Simulation summary

r²SCAN+rVV10 gives K2YPuSe4 (#10) an energy of formation of -1.95 eV per atom. r2SCAN meta-GGA gives LiNiNpS3 (P21/m) an energy of formation of -1.38 eV per atom. r2SCAN meta-GGA predicts that Co5Si (#59) has an energy of formation of -0.09 eV per atom. r2SCAN meta-GGA predicts that YRhInAl4 (#123) has an energy of formation of -0.65 eV per atom. r2SCAN meta-GGA predicts that Co3Se4 (C2/m) has an energy of formation of -0.30 eV per atom. As measured, Co0.75Se (alloy) has a formation enthalpy of -54.5 kJ/mol (298.15 K, recalculated from high-temperature measurements). r2SCAN meta-GGA gives Ca2IrZn2 (#12) an energy of formation of -0.40 eV per atom. r2SCAN meta-GGA predicts that Ca2SiO4 (C2/c) has an energy of formation of -3.27 eV per atom. In the lab, Ca2SiO4 (β (larnite), P21/c) shows a formation enthalpy of -2255 kJ/mol (298.15 K). r2SCAN meta-GGA predicts that Mg2MnTi2S6 (#12) has an energy of formation of -1.48 eV per atom. r²SCAN+rVV10 predicts that Tl2MnZr2Te6 (#12) has an energy of formation of -0.75 eV per atom. r2SCAN meta-GGA predicts that MgAu12In3 (#123) has an energy of formation of -0.18 eV per atom. r2SCAN meta-GGA gives Sc6Au5Zn (#65) an energy of formation of -0.79 eV per atom. r²SCAN+rVV10 predicts that C28H18Br4CuF2N2O2 (#5) has an energy of formation of -0.10 eV per atom.